At the ωB97M-V//ωB97X-D3(BJ) level, gaseous In(NH3) (name: ammineindium) shows a multiplicity of the most stable spin state of 2.
At the ωB97M-V//ωB97X-D3(BJ) level, gaseous VOBr2⁺ (cation of: dibromooxovanadium) shows a multiplicity of the most stable spin state of 1.
At the ωB97M-V//PBE0-D3(BJ) level, gaseous [MoBr5]2 (remark: a ground state's spin is unsure) shows a multiplicity (2S + 1) of the ground state of 3.
At the ωB97M-V//ωB97X-D3(BJ) level, gaseous InHI⁻ (anion of: hydridoiodoindium) shows a multiplicity of the most stable spin state of 1.